Calculated properties

silicon dioxide (SiO2) in Fd-3m, under uniaxial strain of +4.5% in the [111] direction; r2SCAN meta-GGA; calculated band gap 5.73 eV; vs measured: unstrained SiO2 (amorphous, fused silica): band gap = 9.0 eV (298 K)
HfZr4Zn5 in P4/mmm, +0.8% uniaxial strain along [100]; vdW-DF; calculated band gap 0.00 eV
TiNbW2Al12 in Pmmm, under uniaxial strain of +0.5% in the [100] direction; HSE06 hybrid DFT; calculated band gap 0.00 eV
Y2Si2O7 in Fd-3m; HSE06 hybrid DFT; calculated band gap 6.67 eV